Calculated properties

[DFT (LDA)] Sr2Pt (space group No. 62): net magnetic moment μ = 0.00 μB per atom
[hybrid DFT (HSE06)] Ba3SiO (space group No. 148): net magnetic moment μ = 0.00 μB per atom
[DFT (r2SCAN)] MnCr2Se4 (space group No. 12): net magnetic moment μ = 1.57 μB per atom
[DFT (r2SCAN)] BaFeCoAs2 (space group No. 119): net magnetic moment μ = 0.00 μB per atom
[r²SCAN+rVV10] InSnCl3 (space group No. 36): net magnetic moment μ = 0.00 μB per atom
[DFT (PBEsol)] ScCoCuAl5 (space group No. 107): computed band gap = 0.00 eV
[DFT (r2SCAN)] LiTi3O4 (space group No. 221): volume = 9.3 Å³/atom
[r²SCAN+rVV10, harmonic] ReTe2 (space group P21/c), element: Te: single-axis r.m.s. atomic displacement √⟨u²⟩ of Te at T = 298 K (r2SCAN with van der Waals correction) = 0.060 angstrom